Calculated properties

## Nb₁.₇₅Ta₀.₂₅O₅ (space group C2/c), disordered solid solution
DFT-r2SCAN results
E_form: -2.91 eV per atom

## Zn2TeS (space group Cm)
r²SCAN with HSE06 band edges results
p-type pinning energy E_pin(p) − E_VBM: -0.57 eV
n-type pinning energy below the conduction band minimum: 0.12 eV